single Co atom adsorbed on the Cu(100) surface at 1/4 ML I coverage by r2SCAN+rVV10 (remark: this method missed its lab check on metal adatoms; the added element's arrangement is assumed) → adsorption energy from the free atom (negative if bound) -3.612 eV
single Cu adatom on one layer of pseudomorphic Pt on W(110) by RPBE (remark: the same calculation in r2SCAN+rVV10 missed its lab check on metal adatoms; the added element's arrangement is assumed) → adsorption energy from the free atom (negative if bound) -2.516 eV
isolated Mo adatom on Mo(110) with 0.25 ML of Bi substituted into the surface layer by PBEsol (remark: the same calculation in r2SCAN+rVV10 missed its lab check on metal adatoms; the adatom is metastable, as it's lower once it enters or rearranges the surface; the adatom is partly embedded, or the surface buckles under it; the added element's arrangement is assumed) → adsorption energy from the free atom (negative if bound) -4.779 eV
single Mo adatom on Ta(110) with 0.25 ML Sb substituted into the top layer by PBEsol (remark: the same calculation in r2SCAN+rVV10 missed its lab check on metal adatoms; the adatom is metastable, as it's lower once it enters or rearranges the surface; the adatom is partly embedded, or the surface buckles under it; the added element's arrangement is assumed) → adsorption energy from the free atom (negative if bound) -5.353 eV
single Cu adatom on Co(0001) with 0.25 ML Mn substituted into the top layer by RPBE (remark: the same calculation in r2SCAN+rVV10 missed its lab check on metal adatoms; the added element's arrangement is assumed) → adsorption energy from the free atom (negative if bound) -2.767 eV
single Cu adatom on one layer of pseudomorphic Pt on Ru(0001) by PBEsol (remark: the same calculation in r2SCAN+rVV10 missed its lab check on metal adatoms; the added element's arrangement is assumed) → adsorption energy from the free atom (negative if bound) -3.276 eV
individual silver atom adsorbed on TiN(111) with a full oxygen adlayer continuing the nitrogen sublattice by RPBE (remark: the same calculation in r2SCAN+rVV10 missed its lab check on metal adatoms; an idealized termination) → adsorption energy from the free atom (negative if bound) -0.531 eV
single Zr_ad on bare, dimerized Si(100) (buckled, p(2×2)) by HSE06+D3(BJ)//r2SCAN+rVV10 (remark: the same calculation in r2SCAN+rVV10 missed its lab check on metal adatoms; D3's coefficients switch near this geometry) → adsorption energy from the free atom (negative if bound) -6.341 eV
Ru adatom on Ir(100) by PBEsol (remark: the same calculation in r2SCAN+rVV10 missed its lab check on metal adatoms) → adsorption energy from the free atom (negative if bound) -6.823 eV